Q: What does PBE+D3 give for the neutral As$_{i}$ defect in Al$_{2}$Ga$_{2}$P$_{3}$As (space group Pm) (32 atoms per supercell, pure elements as reference) (remark: doubtful: it includes the strain energy of another functional's geometry)?
A: The defect formation energy is 4.18 eV.

Q: What does r²SCAN+SOC give for the neutral V$_{N}$ defect (next to 3 Mo and 3 Ta) in TaMo$_{2}$WN$_{4}$ (space group P-6m2) (32 atoms per supercell, pure elements as reference) (remark: doubtful: it includes the strain energy of another functional's geometry)?
A: The defect formation energy is 3.28 eV.

Task: estimate the MACE-MPA-0 (machine-learned potential) result for the neutral Zr$_{Mo}$ defect in MoZrN$_{2}$ (space group P-6m2) (36 atoms per supercell, pure elements as reference).
Answer: defect formation energy -2.47 eV

Task: estimate the GGA-PBE result for the neutral V$_{Co}$ defect in NiCoSi$_{4}$ (space group P4/mmm) (24 atoms per supercell, pure elements as reference) (remark: doubtful: it includes the strain energy of another functional's geometry).
Answer: defect formation energy 2.74 eV

Q: What does PET-OMat-S (machine-learned potential) give for the neutral V$_{Al}$ defect in AlScN$_{2}$ (space group P-6m2) (48 atoms per supercell, pure elements as reference)?
A: The defect formation energy is 5.89 eV.

Q: What does r²SCAN give for the neutral O$_{i}$ defect in ceria (CeO$_{2}$) (supercell of 24 atoms, under cerium-rich conditions) (remark: doubtful: it includes the strain energy of another functional's geometry)?
A: The defect formation energy is 7.66 eV.

Task: estimate the GGA-PBEsol result for a neutral N vacancy (next to 3 Al and 3 Sc) in ScInAlN3 (space group P3m1) (24-atom cell, from the pure elements).
Answer: defect formation energy 4.25 eV

Q: What does GGA-PBE give for the neutral Si$_{Ge}$ defect (site 1 of 2) in GeSiO$_{4}$ (space group Cc) (24 atoms per supercell, pure elements as reference) (remark: doubtful)?
A: The defect formation energy is -3.38 eV.

Task: estimate the RPBE result for the neutral Mg$_{Zn}$ defect (site 5 of 5) in Zn$_{5}$MgO$_{6}$ (space group P3m1) (36 atoms per supercell, pure elements as reference) (remark: doubtful: it includes the strain energy of another functional's geometry).
Answer: defect formation energy -2.20 eV

Q: What does GGA-PBE give for the neutral As$_{i}$ defect in wurtzite AlAs (supercell of 48 atoms, under arsenic-rich conditions)?
A: The defect formation energy is 2.77 eV.

Q: What does r²SCAN give for a neutral Br interstitial in Ag4Br3Cl (space group Pm-3m) (32-atom cell, from the pure elements)?
A: The defect formation energy is 1.14 eV.

Task: estimate the PET-OMat-S (machine-learned potential) result for the neutral V$_{N}$ defect (next to 3 Si) in GeSi$_{5}$N$_{8}$ (space group I-4) (28 atoms per supercell, pure elements as reference).
Answer: defect formation energy 4.56 eV